DFT results

Calculations on SrPb2As2 (space group P-3m1) with r2SCAN yield a magnetic moment per atom of 0.0 μB/atom. With PBEsol, we obtain for CaZrF6 (space group P42/m) a magnetic moment per atom of 0.0 μB/atom. With r2SCAN+rVV10, we obtain for La2SbZn (space group Fm-3m) a magnetic moment per atom of 0.0 μB/atom. With r2SCAN+rVV10, we obtain for CsPd2RbTe4 (space group C2221) a magnetic moment per atom of 0.0 μB/atom. Calculations on Ge4Ir2PaY (space group Immm) with PBEsol yield a magnetic moment per atom of 0.0 μB/atom. Calculations on AuSiY (space group P63/mmc) with r2SCAN yield a magnetic moment per atom of 0.0 μB/atom. Calculations on LiNbO3 (space group Pna21) with r2SCAN yield a magnetic moment per atom of 0.0 μB/atom. With r2SCAN, we obtain for BH4Li (space group Cc) a magnetic moment per atom of 0.0 μB/atom. Calculations on Ag2Cl6HgPb (space group R3) with r2SCAN+rVV10 yield a magnetic moment per atom of 0.0 μB/atom. Calculations on HNbP4Si2 (space group P63/mmc) with r2SCAN+rVV10 yield a magnetic moment per atom of 0.0 μB/atom. With r2SCAN+D4, we obtain for GeSe2 (space group Pna21) a magnetic moment per atom of 0.0 μB/atom. With PBE, we obtain for ISb2TeY2 (space group P4/nmm) a magnetic moment per atom of 0.0 μB/atom. With r2SCAN, we obtain for CaGe2Rh (space group Cmcm) a magnetic moment per atom of 0.0 μB/atom. Calculations on ClMg2N (space group R-3m) with r2SCAN+rVV10 yield a magnetic moment per atom of 0.0 μB/atom. With r2SCAN, we obtain for HgInMg (space group P4mm) a magnetic moment per atom of 0.0 μB/atom. Calculations on CsHgSb (space group P63/mmc) with optB86b-vdW yield a magnetic moment per atom of 0.0 μB/atom. Calculations on BrNO3 (space group P21) with r2SCAN+D4 yield a magnetic moment per atom of 0.0 μB/atom. With r2SCAN+D4, we obtain for Br4Hg7 (space group P2/m) a magnetic moment per atom of 0.0 μB/atom. With r2SCAN, we obtain for CN4ThZr (space group R3m) a magnetic moment per atom of 0.0 μB/atom. With PBEsol, we obtain for Ca3Hg4Po (space group R-3m) a magnetic moment per atom of 0.0 μB/atom. Calculations on ScBr3 (space group P63/mmc) with HSE06+D3 yield a magnetic moment per atom of 0.0 μB/atom. With r2SCAN+rVV10, we obtain for BiRhY (space group F-43m) a magnetic moment per atom of 0.0 μB/atom. With r2SCAN+rVV10, we obtain for Cu3NbSe4 (space group I-42m) a magnetic moment per atom of 0.0 μB/atom. Calculations on Ag3KNa2P2 (space group R-3m) with r2SCAN yield a magnetic moment per atom of 0.0 μB/atom.